Calculated properties

In$_2$GaPAs$_2$ in Pm, No. 6, sulfur-on-arsenic substitution (site 4 of 4), 1/8 substitution
functional: vdW-DF2
remark: doubtful: it includes the strain energy of another functional's geometry
energy of substitution: -0.82 eV

Cd$_4$STe$_3$ in Pmm2, No. 25, gallium-on-cadmium substitution (next to 4 Te), 1/16 substitution
functional: PBEsol
remark: doubtful
energy of substitution: 0.75 eV

In$_5$Sn$_2$(001) slab in C2/m, No. 12, thickness t = 7.4 Å
functional: HSE06
remark: doubtful
density of states N(E) averaged over approximately E$_F$ ± 0.2 eV: 0.454 states/eV per atom

SnCd$_3$S$_4$ in I$\bar{4}$2m, No. 121
functional: PBEsol
ΔE$_f$: -0.49 eV per atom

La$_3$BiO$_3$ in C2/m, No. 12
functional: PBEsol
ΔE$_f$: -2.85 eV per atom

Al2PAs in C2/m, neutral P vacancy, 32-atom cell, from the pure elements
functional: PET-OMAD-S (machine-learned potential)
formation energy: 1.92 eV

ScPtCu(100) slab in I4mm, No. 107, thickness t = 8.4 Å
functional: r2SCAN
average nearest-neighbour interatomic distance: 2.655 angstrom
slab thickness between the outermost nuclei: 6.592 angstrom
minimum atomic pair distance r$_{min}$: 2.627 angstrom

HfTa$_3$V$_8$ in P3m1, No. 156
functional: PBEsol
incompressibility: 199 GPa